First-principles data

We ran LAK with a full core hole on r²SCAN geometries on an O atom (of a hydroxyl; neighbours Zn at 2.12 Å (which has 4 O), In at 2.29 Å (5 O), In at 2.60 Å (6 O); H at 0.986 Å; 0.99 Å from the defect) at interstitial H (charge +1; as a hydroxyl; nearest metals Zn at 2.6 Å, Zn at 2.6 Å, In at 2.8 Å, In at 2.9 Å and Ga at 3.2 Å) in amorphous InGaZnO4 of low density (5.24 g/cm³) (1 eV broadening, energy scale calibrated to ZnO's measured peak) (remark: such values missed their lab check; a learned potential made the glass) and found that its O K-edge XANES onset energy at σ = 0.25 Mb is 532.94 eV, its centroid energy of the O K-edge absorption spectrum between 528 and 548 eV is 538.92 eV, its O K-edge XAS peak position (1st of 2 peaks) is 536.4 eV and its photon energy of O K-edge absorption peak 2 of 2 is 539.1 eV.